| formula | space group | system | expt. | functional | calculated smallest valence-to-conduction band gap at the same k-point [eV] |
|---|---|---|---|---|---|
| hexagonal Na3Sb | P63/mmc | on the lattice of Na3Bi | Na3Sb (hexagonal, P63/mmc): band gap = 1.1 eV (n-type photocathode) | rVV10 | 0.210 |